In3BN4 in R-3m
functional: r2SCAN
mean electron effective mass: 0.12 electron masses

In2AlN3 in P-3m1, +2.4% uniaxial strain along [0001], other dimensions held
functional: PBEsol
mean electron effective mass: 0.12 electron masses